Simulation summary

We ran r2SCAN+rVV10 on a MgTa$_{2}$O$_{6}$ (101) [P4$_{2}$/mnm]/InGaZnO$_{4}$ (11-20) [R3m] stack and found that its work of separation W$_{sep}$ is 1.15 J/m², its minimum distance across the interface d$_{min}$ is 1.85 Å and its interfacial dipole shift is 0.389 eV. When a WN (0001) [P-6m2]/WC (11-20) [P-6m2] stack, lattice match 3 is calculated with r2SCAN+rVV10, the work of separation W$_{sep}$ is 7.30 J/m², the minimum distance across the interface d$_{min}$ is 2.13 Å and the contact potential is 0.467 eV. We ran r2SCAN+rVV10 on Bi (0001)/quartz-type SiO$_{2}$ (0001) (remark: this method failed a lab check: a work of adhesion's change between two substrates) and found that its work of separation W$_{sep}$ is 0.200 J/m² and its work of adhesion (capped at twice the metal surface energy) is 0.196 J/m². When a SrNb$_{2}$O$_{6}$ (010) [P2$_{1}$/c]/ZrSe$_{3}$ (001) [P2$_{1}$/m] stack is calculated with r2SCAN+rVV10, the work of separation W$_{sep}$ is 0.346 J/m², the minimum distance across the interface d$_{min}$ is 3.04 Å and the interfacial dipole shift is 0.0894 eV. When a TbZn (110) [Pm-3m]/BaAg$_{5}$ (11-21) [P6/mmm] stack is calculated with r2SCAN+rVV10, the work of separation W$_{sep}$ is 1.79 J/m², the minimum distance across the interface d$_{min}$ is 2.48 Å and the contact potential is 0.325 eV. When a TiIr$_{3}$ (110) [Pm-3m]/Mo (110) [Im-3m] stack is calculated with r2SCAN+rVV10, the work of separation W$_{sep}$ is 5.55 J/m², the minimum distance across the interface d$_{min}$ is 2.51 Å and the contact potential is 0.0710 eV. When R-3m NaHF2(01-12) on P63/mmc WSe2(0001) is calculated with r2SCAN+rVV10, the work of separation W$_{sep}$ is 0.223 J/m², the minimum distance across the interface d$_{min}$ is 3.17 Å and the interfacial dipole shift is -0.0255 eV. When an YOF (01-12) [R-3m]/BaNiF$_{6}$ (10-10) [R-3m] stack is calculated with r2SCAN+rVV10, the work of separation W$_{sep}$ is 0.611 J/m², the minimum distance across the interface d$_{min}$ is 2.33 Å and the interfacial dipole shift is -0.128 eV. We ran r2SCAN+rVV10 on a KLaO$_{2}$ (10-14) [R-3m]/InN (10-10) [P6$_{3}$mc] stack, lattice match 4 and found that its work of separation W$_{sep}$ is 1.14 J/m², its minimum distance across the interface d$_{min}$ is 2.14 Å and its interfacial dipole shift is -2.25 eV. We ran r2SCAN+rVV10 on a V$_{8}$N (100) [P4$_{2}$/mnm]/TaN (100) [Fm-3m] stack and found that its work of separation W$_{sep}$ is 4.39 J/m², its minimum distance across the interface d$_{min}$ is 1.86 Å and its contact potential is 1.76 eV. When Ag (111)/Ta-ended ε-TaN-type TaN (0001) is calculated with r2SCAN+rVV10, the work of separation W$_{sep}$ is 3.57 J/m², the work of adhesion (capped at twice the metal surface energy) is 2.48 J/m², the Young's contact angle is 0 degrees and the interfacial spacing d is 2.24 Å. When a NbN (100) [Fm-3m]/CuPN$_{2}$ (101) [I-42d] stack is calculated with r2SCAN+rVV10 (remark: this method failed a lab check: work of separation), the work of separation W$_{sep}$ is 2.23 J/m².